First-principles data

compound, space group, case, method, result
Ti2GeAsTe2, P-4m2, on the lattice of Ti2SiAsTe2, rVV10, lowest optical phonon at the zone centre (negative if imaginary) 65.04 cm⁻¹
Zr2CoIr3In2, C222, +2% biaxial strain in the (010) plane, DFT-LDA, computed band gap 0.00 eV